Calculated properties

When the point defect Mn_Si in beta-SiC (3C polytype, charge +1, spin 1, about Td symmetry, nucleus: Si with 4 C at 1.88 to 1.91 Å, 3.1 Å from the atom with the most spin, mean of 12 alike) is calculated with DD-PBE0 on HSE06 geometries (remark: may be spin-contaminated), the Voronoi atomic spin population ρ is 0.010 electrons. When the reaction O-Zr(NEtMe)3* + H2 → O-ZrH(NEtMe)2* + HNEtMe (co-reactant's ligand exchange; following O-H* + Zr(NEtMe)4 → O-Zr(NEtMe)3* + HNEtMe; the grafted Zr is bonded to one O and one OH of the surface) on α-cristobalite SiO2(101) with a single-silanol density of 4.9 nm⁻² (1.63 nm² cell) is calculated with HSE06-D3(BJ)//r²SCAN+rVV10, the E_LUMO of the reacted slab vs. vacuum (any gas-phase product removed) is -1.03 eV. When a Ga atom (with a share of the trapped electrons; neighbours O at 1.87, 1.90 and 1.96 Å; nearest metal Zn at 2.71 Å; 2.79 Å from the defect) at interstitial H (charge -1; as a hydroxyl; nearest metals Zn at 2.3 Å, Ga at 2.4 Å, Ga at 2.5 Å, Ga at 2.7 Å and Ga at 2.8 Å) in a-GaZnO (Ga:Zn = 2:1) is calculated with r2SCAN meta-GGA (remark: not checked against measurements; a learned potential made the glass; metals trap two of the electrons; includes a lasting rearrangement of the glass; without the cell's charged background, about 0.2 eV higher per unit of positive charge; with the core hole its sign may differ), the initial-state Ga 1s binding energy relative to the average for gallium in the defect-free film is 0.34 eV and the initial-state contribution to the Ga 1s binding energy shift, referenced to the same atom with no defect present is 0.26 eV. When a Cl atom (in Cl3Si; bonded to Si; one of 2 alike) of reacted Si2Cl6 (split into Cl3Si (on Pd), 2 × Cl (on Pd) and ClSi (on Pd)) on uncovered (111) face of palladium (coverage 0.95 per nm²) is calculated with r²SCAN ΔSCF on r²SCAN+rVV10 geometries (remark: not checked against measurements; other products may be lower), the Cl 2p3/2 BE shift (after adding the work function of the surface without adsorbates, reference: Cl attached to Si in Si2Cl6 vapor) is -2.91 eV, the Cl 2p3/2 BE shift, initial-state part (adsorbate-free surface WF added, reference: Cl bonded to Si in gas-phase Si2Cl6) is -0.50 eV and the electronic relaxation part of the work-function-corrected chlorine 2p3/2 XPS shift vs. Cl attached to Si in Si2Cl6 vapour (Φ of the adsorbate-free surface added) is -2.41 eV. When one impact of a neutral 5 eV Cl atom on one-layer-thick 2D WS2 (incident along the normal, aimed at a point 0.1 Å from the highest W atom, on a line that passes 1.77 Å from S at the top and 1.80 Å from S at the top, slab at 0 K, at the moment of the greatest force on the projectile) is calculated with PBEsol on r²SCAN geometries (remark: not checked against measurements; one trajectory, not a mean), the E_pot − E_pot(slab at rest, projectile at ∞) is 2.66 eV. We ran PBEsol on r²SCAN geometries on the B PKA in BN (hexagonal BN structure, bonded to 3 N, 192-atom cell at 0 K, at r2SCAN+rVV10's lattice, kicked about 3° off [11-20], 33° from pointing at a bonded neighbour, on a line that passes 0.1 Å from the B atom 2.5 Å ahead, one trajectory after a recoil of 81 eV) (remark: not checked against measurements) and found that its maximum potential energy along the trajectory relative to the perfect crystal is 54.64 eV. We ran HSE06 ΔSCF on r²SCAN geometries on a Ga atom (neighbours O at 1.80, 1.88, 1.88 and 1.88 Å; nearest metal Zn at 2.96 Å) in a-GaZnO (Ga:Zn = 1:1) (defect-free, quenched sample 7) (remark: not checked against measurements; a learned potential made the glass) and found that its Ga 2p chemical shift in binding energy, referenced to the average of all Ga sites in the defect-free film is -0.14 eV. We ran ωB97M-V//r²SCAN+rVV10 on the reaction Si-H* + InMe3 → Si-InMe2* + CH4 (ligand exchange on a hydrogen-ended surface) on Si0.5Ge0.5(100)-(2×1):H surface (one H per dimer atom) (1.22 nm² cell) (remark: not checked against measurements; one random arrangement of the alloy) and found that its activation energy with respect to the adsorbed reactant is 1.37 eV, its transition-state energy relative to the separated reactants is 0.80 eV, its reverse barrier from the adsorbed products is 2.17 eV and its overall activation energy, largest rise from any state to a later one, with desorption included is 1.37 eV. When the product complex of the gas-phase protolysis TaH2Cp2Cl + HCl → TaHCp2Cl2 + H2 (singlet) is calculated with PW6B95-D3(BJ)//ωB97X-D3(BJ) (remark: not checked against measurements), the H(298 K) − ΣH(free reactants, 298 K) is -86.9 kJ/mol. We ran DD-PBE0 on HSE06 geometries on the point defect Mn_Hf in HfZrO4 in Pc, #7 (polar orthorhombic phase, Hf and Zr in alternate (001) planes, charge -2, spin 5/2, about C1 symmetry, nucleus: Hf with 7 O at 2.05 to 2.28 Å, 3.69 Å from the atom with the most spin) and found that its Voronoi atomic spin population ρ is 0.005 electrons. When an O atom (bonded to 4 In; 2.73 Å from the defect) at interstitial H (charge -1; as a hydroxyl; nearest metals Zn at 2.4 Å, Zn at 2.4 Å, In at 2.6 Å, In at 2.7 Å and Zn at 2.7 Å) in a-InZnO (In:Zn = 1:2) is calculated with LAK on r²SCAN geometries (remark: such values missed their lab check; a learned potential made the glass; it may ionize in a larger cell; metals trap two of the electrons, and in HSE06 such forms are almost never as stable as charge +1; includes a lasting rearrangement of the glass), the ¹⁷O QCC (C_Q) is -3.13 MHz. We ran r²SCAN+rVV10 on wurtzite-type BeO with zinc substituted on 25% of the cation sites (stress-free, one quasi-random Be36Zn12O48 cell) and found that its volume per cation site is 15.80 Å3, its lattice parameter ratio c/a is 1.619 and its mean internal coordinate u is 0.3786. We ran r²SCAN+rVV10 on the reaction Si2H6(g) → SiH3* + SiH3* (dissociative adsorption; SiH3 goes to the Ga atom and SiH3 to the P atom) at the two atoms of one dimer (bare Ga and bare P) on clean GaP (001) 2×4 mixed-dimer structure (2.36 nm² cell) (remark: not checked against measurements; the path's product lies well above the lowest) and found that its E_rxn of the product vs. separated reactants is 0.05 eV. When the point defect Ba_Zr in monoclinic ZrO2 in P2_1/c, #14 (charge -1, spin 1/2, about C1 symmetry, nucleus: Zr with 7 O at 2.02 to 2.35 Å, 2.14 Å from the atom with the most spin) is calculated with HSE06 hybrid DFT (remark: this charge is never the stable one; the isotropic part lacks core polarization), the Zr-91 spin-dipolar hyperfine constant A_dip (A∥ = A_iso + 2A_dip) is -2.22 MHz. When the N_O–Si_La center in A-type La2O3 (charge +3, spin 1/2, on the O site with 4 La at a mean 2.39 Å, about C1 symmetry, nucleus: O with 1 N at 1.36 Å and 4 La at 2.71 to 3.03 Å, 1.36 Å from the atom with the most spin) is calculated with r²SCAN on HSE06 geometries (remark: in a test radical the isotropic part was over 25% off the all-electron value), the isotropic ¹⁷O hyperfine constant A_iso is -43.1 MHz and the ¹⁷O anisotropic HFCC A_aniso (A∥ = A_iso + 2A_aniso) is -47.4 MHz. We ran r²SCAN+rVV10 on wurtzite Al0.75Sc0.25N with As on 2.08% of the anion sites (stress-free, one quasi-random Al36Sc12N47As cell, lowest unconstrained path found for polarization reversal in 48 formula units) (remark: not checked against measurements) and found that its ferroelectric switching barrier is 67.9 meV per formula unit. We ran HSE06 ΔSCF on r²SCAN+rVV10 geometries on a C atom (bonded to 3 H and N; one of 8 alike) of intact adsorbed Sn(NMe2)4 on bare GaN(10-10) (coverage 1.01 per nm²) (remark: not checked against measurements) and found that its ΔEB(C 1s) vs. gas-phase Sn[N(CH3)2]4 (C bonded to 3 H and N) is -0.13 eV. When an In atom (bonded to 6 O; 2.61 Å from the defect) at interstitial H (charge +1; as a hydroxyl; nearest metals In at 2.6 Å, In at 2.7 Å, In at 2.8 Å, In at 2.9 Å and In at 3.0 Å) in a-InZnO (In:Zn = 5:1) is calculated with r2SCAN meta-GGA (remark: such values missed their lab check, which had only other elements; a learned potential made the glass), the ¹¹⁵In C_Q is 244 MHz and the asymmetry ηQ of the quadrupole coupling tensor is 0.66. When the reaction WOCl4(g) + 3 SiH3N(CH3)2(g) → WSi2(s) + SiCl4(g) + 2 CH3NCH2(g) + HCN(g) + CO(g) + 8 H2(g) is calculated with ωB97M(2) with measured sublimation enthalpies and rev-vdW-DF2's formation energy of the solid (remark: the same calculation in ωB97M-V missed its lab check), the ΔH_298K for the reaction is 2.70 eV. When CH4 adsorbed on Si(111), with one OH on each top Si atom (coverage 0.87 per nm², intact) is calculated with r²SCAN+rVV10 (remark: an idealized termination), the Bader charge on the adsorbate (net, positive for electron loss) is 0.01 e and the vacuum-level change caused by the adsorbate is -0.03 eV. We ran r²SCAN+rVV10 on the point defect Nb_Cd in cadmoselite (CdSe) and found that its d_min(Nb–Se), q = +1 is 2.56 angstrom and its Nb dopant offset from the lattice site at q = +1 is 0.04 angstrom. When a shorted capacitor of polar (Pca21) Hf0.5Zr0.5O2 (001) between Mo(110) electrodes (8 cation planes thick, ordered alloy, bcc Mo strained to fit the film, abrupt single-domain model, polarization counted from cubic fluorite, with Nb in place of all the outermost cations and 1/2 O added for each outermost cation at its top interface, at the bottom electrode) is calculated with PBEsol with a finer k-mesh on r²SCAN+rVV10 geometries (remark: the same calculation in r2SCAN+rVV10 missed its lab check; includes any change in the interface's bonding), the Φn(P away from electrode) − Φn(P toward electrode) is 0.08 eV. We ran r²SCAN+rVV10 on one H2 molecule in As2Se3 (amorphous) (at one cell's lowest site, centred 3.09 Å from the nearest atom of the undisturbed glass, closest contact H to Se 2.98 Å) (remark: not checked against measurements; a learned potential made the glass) and found that its incorporation energy relative to the isolated gas species (negative if bound) is -0.09 eV and its zero-point energy (ZPE) contribution to the energy of solution is 0.07 eV. We ran HSE06-D3(BJ)//r²SCAN+rVV10 on the etch step SF4(g) → 3 F (each on 1 Si) + SF (on 1 N), with the surface's Si-N parted, and Si-N and Si-N formed (SF4 breaking its S-F bond) on β-Si3N4(0001) surface without terminating groups (1.50 nm² cell) (remark: not checked against measurements; the surface is metastable, as it has a lower form) and found that its product energy minus the sum of the isolated reactant energies is -8.25 eV. We ran CCSD(T)//ωB97X-D3(BJ) on bond scission in a free GeCl3(NCO) molecule to form GeCl3 and NCO (remark: not checked against measurements) and found that its bond dissociation energy at 0 K is 4.02 eV. We ran r2SCAN meta-GGA on an O vacancy holding one H (charge -1; with two electrons trapped on metals) in In-Ga-Zn oxide (amorphous, 5:1:6 metal atomic ratio) (remark: not checked against measurements; a learned potential made the glass; with the core hole its sign may differ; most sites may ionize in a larger cell; some sites aren't minima in HSE06; some sites include a lasting rearrangement of the glass; most sites are probably less stable than at charge +1) and found that its initial-state O 1s ΔBE scatter (1σ) among 28 sites, each averaged over O within 4 Å of the defect, relative to the same atoms without the defect is 0.07 eV. We ran optB86b-vdW on r²SCAN geometries on Sb_i migration in TiN in Fm-3m, #225 (remark: not checked against measurements) and found that its migration energy for three-dimensional diffusion is 2.64 eV, its dissolution energy of Sb at the rate-limiting saddle point (reference: bulk antimony) is 16.77 eV, its energy cost of the true interstitial over the most stable form, where it replaces a host atom on its site is 1.75 eV and its migration barrier for purely interstitial diffusion, without occupying a host lattice site is 1.12 eV. When V_Si + 3 H near the Si3N4/Si(001) interface (3.8 Å into the Si from interface 1) is calculated with HSE06 hybrid DFT (remark: one site in one model; the defect moves or rebonds away from this site; includes a wider rearrangement of the stack; the carrier is trapped on other atoms nearby; not checked against measurements), the binding energy (positive if bound) relative to 3 separate atoms of interstitial H 8.5 Å into the Si (Fermi level at mid-gap of Si) is 5.81 eV. We ran binary-encounter-Bethe (BEB) theory on G0W0 levels//ωB97X-D3(BJ) on gaseous RuO4 (name: ruthenium tetroxide) (remark: not checked against measurements) and found that its total electron impact ionisation cross-section at 15 eV is 0.578 Å², its total electron impact ionisation cross-section at 20 eV is 2.33 Å², its total electron impact ionisation cross-section at 30 eV is 5.35 Å², its total electron impact ionisation cross-section at 50 eV is 8.49 Å², its total electron impact ionisation cross-section at 70 eV is 9.62 Å² and its total electron impact ionisation cross-section at 100 eV is 10.0 Å². We ran DD-r²SCAN on the C_O–Sr_Hf center in monoclinic HfO2 (in its lowest form at each charge) (remark: not checked against measurements) and found that its charge-state -1 relaxation volume, Fermi level pinned to the valence band edge is 17.8 Å3 and its Ω_rel for q = -1 with EF at the conduction-band minimum is 16.5 Å3. When Cr at the Σ19 (116)[1-10] symmetric tilt grain boundary in bcc Mo (substituting on the most compressed Mo site, one solute atom per 0.61 nm²) is calculated with r2SCAN meta-GGA (remark: this method missed its lab check), the impurity segregation energy with respect to the substitutional position in bulk Mo (negative = attractive) is -0.95 eV. We ran HSE06 hybrid DFT on the Mg_Sc–N_O center in cubic Sc2O3 (in its lowest form at each charge) (remark: the supercell may bias an open shell's anisotropy; not checked against measurements) and found that its ΔE_form at ε_vol = -1.5% (hydrostatic), q = +3, EF at VBM is 133 meV, its ΔE_form at ε_vol = +1.5% (hydrostatic), q = +3, EF at VBM is -142 meV, its strain-induced change in formation energy of the defect in charge state +3 with the Fermi level at the valence band maximum, most favourable orientation, (001) biaxial strain of -2% is 318 meV, its strain-induced change in formation energy of the defect in charge state +3 with the Fermi level at the valence band maximum, most favourable orientation, (001) biaxial strain of +2% is -31 meV, its change in defect formation energy at -1% strain under uniaxial stress along [110] for charge state +3, most favorable orientation, Fermi level at the VBM is 54 meV and its change in defect formation energy at +1% strain under uniaxial stress along [110] for charge state +3, most favorable orientation, Fermi level at the VBM is -33 meV.